{"compound": "NaAu2", "space_group": "#141", "system": "neutral gold antisite on the sodium site (AuNa), (001) biaxial strain ε = -0.5%, 24-atom cell, Na-rich limit", "method": "revPBE", "formation energy [eV]": 1.65}
{"compound": "Pb4CdSTe4", "space_group": "#8", "system": "neutral cadmium antisite on the lead site (CdPb) (site 1 of 4), supercell size: 30 atoms, reference: pure elements", "method": "optB88-vdW", "remark": "doubtful: it includes the strain energy of another functional's geometry", "formation energy [eV]": 0.39}
{"compound": "TaMoSe2Te2", "space_group": "#156", "system": "neutral tellurium antisite on the selenium site (TeSe) (next to 3 Mo), supercell size: 24 atoms, reference: pure elements", "method": "rev-vdW-DF2", "formation energy [eV]": 0.46}
{"compound": "ordered Ta0.5Nb0.5SiC2", "space_group": "#156", "system": "neutral tantalum self-interstitial (Ta_i), supercell size: 32 atoms, reference: pure elements", "method": "MACE-MPA-0 (machine-learned potential)", "formation energy [eV]": 2.30}